Computed values

- rhombohedral Ba₄Zn₂Al [R-3m, rhombohedral]: AM05 (remark: doubtful: it includes the strain energy of another functional's geometry) formation energy -0.03 eV/atom
- tetragonal Ti₂CoSi₂ [P4/mbm, tetragonal]: HSE12+SOC density of states within about 0.2 eV of the Fermi level 0.236 states/eV per atom
- SrMgGe4 [P6/mmm]: GGA-PBEsol volume 21.5 Å³/atom
- trigonal Ti₃TaZn₂C₂ [P3m1, trigonal]: RPA@r2SCAN formation energy -0.54 eV/atom
- ScRhSnAl4 [P4/mmm]: rev-vdW-DF2 density of states within about 0.2 eV of the Fermi level 0.344 states/eV per atom
- hexagonal W₂MoSe₆ [P-6m2, hexagonal], +0.75% (0001) biaxial strain: SCAN hole mass (harmonic mean over directions) 0.940 m_e
- Ga2S2Te [I41md], -1% biaxial strain in the (110) plane: HSE06 calculated band gap 3.05 eV
- orthorhombic Li₂CaPH [Cmcm, orthorhombic]: SevenNet-0 (machine-learned potential) lowest optical phonon at the zone centre (negative if imaginary) -397.6 cm⁻¹
- monoclinic ordered GaP₀.₆As₀.₄ [C2, monoclinic]: GGA-PBEsol formation energy -0.37 eV/atom
- monoclinic GeCl₃F₃Si [C2/m, monoclinic], under 3 GPa: r2SCAN+rVV10+SOC calculated smallest direct gap 5.306 eV
- tetragonal GaVO₄ [I4₁/amd, tetragonal]: GGA-PBEsol refractive index at 193 nm 1.703, extinction coefficient at 193 nm 0.980, long-wavelength refractive index (mean over directions) 2.170, birefringence (extraordinary less ordinary index) 0.000
- SnW2Se4Te2 [P3m1]: PET-MAD-S 1.6 (machine-learned potential) (remark: doubtful: it includes the strain energy of another functional's geometry) formation energy -0.30 eV/atom
- monoclinic Ga₇P₂As₃Sb₂ [Cm, monoclinic]: r²SCAN hole mass (harmonic mean over directions) 0.224 m_e, median energy of the optical transitions 4.061 eV
- monoclinic ordered W₀.₆Mo₀.₄N [Cm, monoclinic], (001)-plane biaxial strain: +1%, cell clamped out of plane: r²SCAN mean distance to the nearest neighbour 2.173 Å, shortest distance from N to its first shell of neighbours 2.141 Å, longest distance from N to its first shell of neighbours 2.280 Å
- tetragonal VRh₈ [I4/mmm, tetragonal]: r²SCAN formation energy -0.19 eV/atom
- tetragonal ZrPd₆Bi [P4/mmm, tetragonal]: rSCAN (remark: doubtful: it includes the strain energy of another functional's geometry) formation energy -0.54 eV/atom
- AlBiTe [Pnma], on the lattice of InBiTe: HSE06 calculated band gap 1.10 eV
- post-perovskite Fe2O3 [Cmcm], -2.4% biaxial strain in the (001) plane, other dimensions held: GGA-PBEsol calculated band gap 0.00 eV [experiment: unstrained Fe2O3 (α, R-3c): band gap 2.2 eV (pure)]
- cubic La₃RuSn [Pm-3m, cubic]: r²SCAN density of states within about 0.2 eV of the Fermi level 0.508 states/eV per atom
- triclinic TiNiAl₄ [P-1, triclinic]: HSE06 density of states within about 0.4 eV of the Fermi level 0.371 states/eV per atom
- Cs4Ag2PAs [Amm2], -0.8% biaxial strain in the (100) plane: HSE06 longest distance from Cs to its first shell of neighbours 4.410 Å, strain normal to the (100) plane 0.841 %
- Zr2BC [Cmcm], on the lattice of Zr2BN: r²SCAN calculated band gap 0.00 eV
- Zn2Si2SbPAs2 [C2]: HSE06 calculated smallest direct gap 1.453 eV
- rhombohedral La₂MoWN₆ [R3, rhombohedral]: GGA-PBEsol electron effective mass 0.72 m_e